According to r2SCAN meta-GGA, the mercury tungsten sulfide Hg₃W₄S₈ (R3m, no. 160) has a net spin moment of 0.00 μ_B/atom.
At the r2SCAN meta-GGA level, La₄O₅Te (I4̄m2, no. 119) shows a net spin moment of 0.00 μ_B/atom.
At the r2SCAN meta-GGA level, AgTaF6 (P42/mcm) shows a net spin moment of 0.00 μ_B/atom.
According to r²SCANh, LiZn5V5O17(SO4) (P1) has a net spin moment of 0.00 μ_B/atom.